Simulation summary

Task: estimate the rev-vdW-DF2 result for the transition state for H diffusion into Ni/Si-terminated NiSi(111) (axes b < a < c, the most weakly bound atom of an adsorbed layer of 10.4 H atoms/nm² (8 per cell), with the others left on the surface, between its most stable site on the surface and that up to 2.15 Å deep).
Answer: largest H-induced displacement of a host atom (all H atoms in the cell combined) 1.36 Å and energy needed to deform the host lattice to accommodate all H atoms in the cell 1.21 eV

Task: estimate the r2SCAN+rVV10//rev-vdW-DF2 result for ScCl [R-3m] (remark: not checked against measurements; open d shells are described poorly without a U; counts from a magnetic state of an element, which rev-vdW-DF2 finds nonmagnetic).
Answer: ΔE<sub>f</sub> -1.74 eV/atom

Task: estimate the GGA-PBEsol result for substitutional Hf (Mo site) at the mixed-character 1/2⟨111⟩ dislocation with 71° between line and Burgers vector in Mo [Im-3m] (Burgers vector 1/2⟨111⟩, line along ⟨111⟩, glide plane (110), one defect per 8.1 Å of line).
Answer: nearest-neighbor distance of Hf at the dislocation core 2.76 Å, Löwdin atomic charge of Hf at the dislocation core -0.07 e, distance from the dislocation core center to the most stable site 2.3 Å and excess Voronoi volume of its most stable site in the clean dislocation core 12.4 %

Task: estimate the RPBE result for Ti at a Σ = 13 (31-40)[0001] symmetric tilt GB in hexagonal close-packed Ru (one solute atom per 0.83 nm²) (remark: only its sign in r2SCAN was checked against measurements; the host has moments that may be an artifact).
Answer: Rice-Wang change in work of separation per solute atom, solute at its most stable site on either fracture surface (negative if embrittling) -0.02 eV

Q: What does r2SCAN+rVV10 give for t-ZrO<sub>2</sub>:Gd (P42/nmc) with 6.25% Gd on the cation sublattice and 1.56% charge-compensating V_O on the O sublattice (clamped to the polar phase's (001) plane at +1% biaxial strain, in its own lowest orientation, one quasi-random Zr30Gd2O63 cell) (remark: not checked against measurements; 4f levels left out)?
A: The theoretical band-gap energy (counting any defect levels) is 4.47 eV.

Q: What does r2SCAN+rVV10 give for the removal of one surface atom as H2O(g) on restructured bare (001) surface of monoclinic HfO<sub>2</sub> following uptake of 5.7 HCl per nm² (1.05 nm² cell) (remark: not checked against measurements; a rebuilt layer, which a real surface needn't reach; an upper bound)?
A: The removal energy at the easiest site found, with any ligands taken from the surface is 1.65 eV.

Task: estimate the GGA-PBEsol result for a 2-atom Ir cluster on β-Si3N4(10-10) with 4.5 NH2 and 4.5 NH per nm² (unreacted with the surface) (remark: the same calculation in r2SCAN+rVV10 missed its lab check; may include a change of the surface itself; an atom lies within the surface; a lower flat form between the capping groups may have been missed; rests on an intact structure that is metastable against reacting with the surface).
Answer: energy of the heaped or upright form less the flat-lying form 0.13 eV

Task: estimate the ωB97M-V//ωB97X-D3(BJ) result for the gas-phase dissociative electron attachment e⁻ + FeCpH(CO)2 → FeH(CO)2⁻ + Cp (remark: not checked against measurements; the double hybrid and the other functionals disagree; spin-contaminated).
Answer: thermochemical threshold E<sub>th</sub>(0 K) 2.47 eV

Task: estimate the r2SCAN+rVV10 result for bis(cyclopentadienyl)ruthenium adsorbed on a full inhibitor layer of aniline (bound by aniline → C6H6N* + ½ H2; 4.5 per nm²), less one molecule per cell, on clean TiN(100) (1.78 nm² cell) (remark: not checked against measurements).
Answer: molecular adsorption energy (negative if bound) -1.36 eV

Task: estimate the harmonic transition-state theory on rev-vdW-DF2 result for CHOH(ads) → CH(ads) + OH(ads) on Cu(111) (remark: this method missed its lab check on barriers).
Answer: log10(k<sub>1</sub>/s⁻¹), forward step, T = 200 °C 3.0, log10(k<sub>1</sub>/s⁻¹), forward step, T = 300 °C 4.7, log10(k<sub>1</sub>/s⁻¹), forward step, T = 400 °C 5.9 and log10 of the backward rate constant in site⁻¹ s⁻¹ at 300 °C and unit coverages 3.5

Task: estimate the r2SCAN+rVV10 result for the reaction Si-N + NH3 → Si-NH2 + H-N of one molecule with one Si-N bond in amorphous SiOCN containing 11 atomic percent hydrogen (modeled as Si<sub>40</sub>O<sub>40</sub>N<sub>18</sub>C<sub>10</sub>H<sub>14</sub>) (at one 1.77 Å bond picked as typical, with the attacked Si bonded to 1 O and 3 N, and the leaving N to 3 Si at angles of 119° and 122° to the bond) (remark: the glass is a bond-switching model).
Answer: zero-point energy correction to the pre-reaction complex energy (relative to the free gas and the empty glass) 0.09 eV and zero-point vibrational energy correction to the reaction energy (isolated molecule and bare glass as reactants) 0.12 eV

Q: What does r2SCAN+rVV10 give for WCl<sub>5</sub> on rutile TiO<sub>2</sub>(110) with a chlorinated surface of 2.6 terminal and 2.6 bridging Cl per nm² (coverage 0.87 per nm², intact) (remark: the gap nearly closes, so it's sensitive to the cell and method)?
A: The E<sub>def</sub>,surf is 0.80 eV, the ΔE<sub>def</sub> of the adsorbate is 0.85 eV, the adsorbate-slab interaction energy, excluding deformation energies is -2.85 eV, the E<sub>c</sub>^nl contribution to E<sub>ads</sub> is -0.58 eV, the change in zero-point vibrational energy on adsorption is 0.03 eV and the largest harmonic wavenumber of the adsorbed species is 405 cm^-1.

Q: What does r2SCAN+rVV10 give for the reaction BCl3(g) → BCl2* + Cl* (dissociative adsorption) at the two atoms of one dimer (bare Si and bare Si) on Si(001)-(2×1):H surface, apart from the reacting sites (2.36 nm² cell) (remark: this method missed its lab check on barriers; no saddle was found)?
A: The activation energy from the start of the reaction path is 0.00 eV.

Q: What does r2SCAN+rVV10 give for one He atom in amorphous-phase Zr<sub>2</sub>Al<sub>2</sub>O<sub>7</sub> (at one cell's bottleneck, in a ring of 1 Al, 3 Zr and 4 O atoms, centred 1.63 Å from the nearest atom of the undisturbed glass, closest contact He to O 1.90 Å, at the transition state) (remark: a learned potential made the glass)?
A: The highest harmonic vibrational wavenumber of the guest in the rigid glass is 980 cm^-1 and the 2nd highest harmonic frequency from the guest-only partial Hessian is 440 cm^-1.

Task: estimate the HSE06-D3(BJ)//r2SCAN+rVV10 result for phenylphosphonic acid adsorbed on amorphous SiO<sub>2</sub> surface with an OH density of 4.1 nm⁻² (1.45 nm² cell) (remark: not checked against measurements; one patch of a glass that a learned potential made; the slab has a lower form).
Answer: molecular adsorption energy (negative if bound) -1.85 eV

Q: What does ωB97M-V/C-PCM//B3LYP-D4 give for H<sub>3</sub>O⁺-mediated Ga–As bond hydrolysis in Ga(OH)<sub>2</sub>(H<sub>2</sub>O)–AsH<sub>2</sub> (GaAs cluster model) in aqueous solution (no further explicit waters, etchant at 1 mol/L, hydrolysis) (remark: this method missed its lab check; the change with temperature is unreliable; the metal has fewer neighbors than in many solids, so may react far more easily than its film; the metal may hold too few waters; with so few waters the separated reactants lie too high, so the etchant seems too reactive; ωB97M-V's barriers on metals are below measured ones)?
A: The decadic logarithm of the Eyring–Polanyi rate per bond in s⁻¹ at 80 °C with etchant at 1 mol dm⁻³ is -0.6 and the decadic logarithm of the Eyring–Polanyi rate per bond in s⁻¹ at 160 °C with etchant at 1 mol dm⁻³ is 2.0.

Q: What does transition-state theory on HSE06-D3(BJ)//r2SCAN+rVV10 give for the etch step (*Ge)(*GeH)(*Si)SiF + HF(g) → (*Ge)(*GeH)SiF2 + *SiH (HF breaking the Si-Si back bond) on Si0.5Ge0.5(100)-(2×1), with one H on each dimer atom (at the Si that starts bonded to F at 1.61, Si at 2.36, Ge at 2.40 and Ge at 2.46 Å, whose 2.36 Å bond breaks, 1.22 nm² cell) (remark: r2SCAN+rVV10 missed its lab check on barriers; one random arrangement of the alloy)?
A: The log10 of the reaction rate per free site in s⁻¹ from the gas phase at 1 Torr and 25 °C is -19.1, the log10 of the reaction rate per free site in s⁻¹ from the gas phase at 1 Torr and 250 °C is -9.6, the log10 of the reaction rate per free site in s⁻¹ from the gas phase at 1 Torr and 600 °C is -4.4, the log₁₀ of the surface reaction rate constant k (s⁻¹) from the adsorbed state at 25 °C is -14.4, the log₁₀ of the surface reaction rate constant k (s⁻¹) from the adsorbed state at 250 °C is -2.9 and the log₁₀ of the surface reaction rate constant k (s⁻¹) from the adsorbed state at 600 °C is 3.3.

Task: estimate the PBE0-D3(BJ)//ωB97X-D3(BJ) result for gaseous NiBr (name: nickel monobromide) (remark: not checked against measurements; the double hybrid and the other functionals disagree; a ground state's spin is unsure).
Answer: adiabatic electron affinity 1.44 eV

Task: estimate the PBEsol + Boltzmann transport with a constant relaxation time result for Lu2Ni12P7 [P-6] (r2SCAN structure) (remark: the same calculation in r2SCAN missed its lab check on Hall coefficients for a constant mean free path; a component's sign depends on the scattering that is assumed; so anisotropic that a polycrystal's value can lie far from the mean).
Answer: low-field ordinary Hall constant at 295 K for a field applied along the a direction (positive if hole-like) 0.448 ×10⁻¹⁰ m³/C, low-field ordinary Hall coefficient R<sub>H</sub> at 295 K for B ∥ c 2.69 ×10⁻¹⁰ m³/C and low-field ordinary Hall constant at 295 K, averaged over field directions (positive if hole-like) 1.19 ×10⁻¹⁰ m³/C

Q: What does rev-vdW-DF2 give for Al(C2H5)3 adsorbed on Al-terminated θ-CuAl2(001) precovered with 1.1 dmap per nm² (1.83 nm² cell, dmap: 1-dimethylamino-2-propoxide) (remark: this method missed its lab check on clean surfaces; it may split as it lands)?
A: The adsorbate binding energy (negative = attractive) is -1.31 eV.

Task: estimate the r2SCAN+rVV10//rev-vdW-DF2 result for the Rh(C<sub>2</sub>H<sub>4</sub>)(acac) surface species on the (211) facet of Rh (acac: acetylacetonate) (remark: the same calculation in rev-vdW-DF2 missed its lab check; the slab's lower magnetic state isn't used).
Answer: energy of formation from Rh(s), CH<sub>4</sub>(g), H<sub>2</sub>O(g) and H<sub>2</sub>(g) 5.46 eV

Q: What does PBEsol ΔSCF on r2SCAN geometries give for a Ti atom (bonded to 5 N at 1.99 to 2.25 Å and 1 O at 2.06 Å; bonded to the added N; in the electrode's outer plane) at interstitial N (1.2 Å outside the electrode's outer plane) in a stack of TiN(001)/a-HfO<sub>2</sub>/TiN(001) stack with 5.2 extra O atoms per nm² (remark: atoms' shifts narrowly missed their lab check; one small model of the interface; the stack has a lower, rebuilt form; includes a wider rearrangement of the stack)?
A: The E<sub>B</sub>(Ti 2p3/2) relative to E<sub>F</sub>, calibrated to one measured peak is 456.02 eV, the Ti 2p XPS chemical shift from the mean line of the electrode interior in the defect-free stack is 0.52 eV, the Ti 2p binding energy shift due to initial-state effects, relative to the line averaged over the electrode interior before the defect is introduced is 0.33 eV and the core-hole relaxation part of the Ti 2p chemical shift with respect to the average line inside the electrode in the pristine structure is 0.19 eV.

Q: What does r²SCAN give for hydrogen interstitial (H_i) in amorphous In-Ga oxide with In:Ga = 1:2 (charge -1, as a hydroxyl whose O is bonded to In at 2.17 Å, In at 2.23 Å, with the next O 1.75 Å from H) (remark: a learned potential made the glass; this method's wavenumbers just missed their lab check)?
A: The harmonic O–H bond-stretching wavenumber is 3239 cm^-1, the bond length d(O-H) is 0.991 Å and the H Bader charge is 0.62 e.

Task: estimate the rev-vdW-DF2 result for the reaction HI* → H* + I* on Si-terminated HfSi(210) (axes b < c < a) (remark: the saddle is mainly another motion than the bond's breaking).
Answer: d(I–H) at the transition state for the bond being cleaved 1.68 Å, absolute value of the transition-state imaginary frequency, frozen slab 407 cm^-1, Q<sub>ads</sub>^TS (Bader, net) -0.04 e and ZPVE correction to the forward barrier height -0.04 eV

Q: What does PBEsol on HSE06 geometries give for Mg on In's site in bixbyite In2O3 [Ia-3] (charge 0, spin 1/2, on the In site with 6 O at a mean 2.19 Å, about C2 symmetry, nucleus: Mg with 6 O at 2.09 to 2.17 Å, part of the defect, 2.09 Å from the atom with the most spin) (remark: a lower, rearranged state exists)?
A: The integrated spin magnetization in the atom's Voronoi volume is -0.005 electrons.

Q: What does scalar-relativistic PBE0 give for a two-atom system of uncharged Te and Tl in free space (lowest electronic state found, spin-unrestricted) (remark: unlike r2SCAN's)?
A: The number of unpaired electrons (n<sub>α</sub> − n<sub>β</sub>) at r = 0.6 Å is 3.

Q: What does PBE0-D3(BJ)/SMD//B3LYP-D4 give for Si-N hydrolysis in Si(NH<sub>2</sub>)<sub>3</sub>-N(SiH<sub>3</sub>)<sub>2</sub> (SiN cluster model, aqueous, ethylenediamine-assisted) (3 further explicit waters, etchant at 1 mol/L, associative path) (remark: this method missed its lab check)?
A: The ΔG of the product complex vs. separated reactants (25 °C) is -13.5 kJ mol⁻¹.

Task: estimate the harmonic transition-state theory on rev-vdW-DF2 result for the reaction chd* → cyclo[CH2CHCHCHCHCH]* + H* on Si-terminated TiSi(210) (axes b < c < a) (chd: 1,3-cyclohexadiene) (remark: this method missed its lab check on barriers).
Answer: log10(k<sub>1</sub>/s⁻¹), forward step, T = 200 °C 8.1, log10(k<sub>1</sub>/s⁻¹), forward step, T = 300 °C 8.9, log10(k<sub>1</sub>/s⁻¹), forward step, T = 400 °C 9.5, log10 of the backward rate constant in site⁻¹ s⁻¹ at 300 °C and unit coverages 10.7 and log₁₀ of the surface reaction probability per collision from the gas phase at 300 °C 0.0

Q: What does LAK on r2SCAN geometries give for an O atom (bonded to 3 Ga; 3.34 Å from the defect) at an O vacancy (charge 0; the missing O was bonded to 3 Ga; nearest metals Ga at 1.5 Å, Ga at 1.6 Å, Ga at 2.5 Å, Ga at 3.3 Å and Ga at 3.3 Å) in amorphous Ga2O3 (remark: such values missed their lab check; a learned potential made the glass)?
A: The ¹⁷O quadrupolar coupling constant C_Q is 5.44 MHz.

Q: What does RPBE//rev-vdW-DF2 give for HCOOH* → CHOH* + O* on Ir(111) already carrying 11.6 × 10¹⁴ F adatoms/cm² (1.03 nm² cell) (remark: not checked against measurements)?
A: The ΔE<sub>rxn</sub> (species adsorbed separately) is 0.61 eV.

Task: estimate the HSE06 ΔSCF result for an O atom (bonded to 2 Si at 1.59 to 1.64 Å with an angle of 155°; 2.7 Å from the defect's centre; 0.3 Å into the amorphous SiO2 from the interface) at an O vacancy with added N (charge -1; 0.1 Å into the Si0.5Ge0.5 from the interface) in a stack of SiO2 on Si0.5Ge0.5(001) strained to Si (remark: atoms' shifts narrowly missed their lab check; one small model of the interface; the alloy is an ordered stand-in; includes a wider rearrangement of the stack; atoms move off their sites).
Answer: XPS binding-energy shift of O 1s from the same atom's defect-free value -0.79 eV

Q: What does transition-state theory with Eckart tunneling on ωB97M-V//ωB97X-D3(BJ) give for the gas-phase ligand exchange Ir(CH2CHCH2)(CO)3 + SiH2Cl2 → IrCl(CO)3 + SiH2ClCH2CHCH2 (remark: not checked against measurements; part of the path wasn't followed, so the barrier may be higher)?
A: The log10 of the per-collision reaction probability at 100 °C in the high-pressure limit is -20.9, the log10 of the per-collision reaction probability at 200 °C in the high-pressure limit is -17.7, the log10 of the per-collision reaction probability at 300 °C in the high-pressure limit is -15.7 and the log10 of the per-collision reaction probability at 400 °C in the high-pressure limit is -14.2.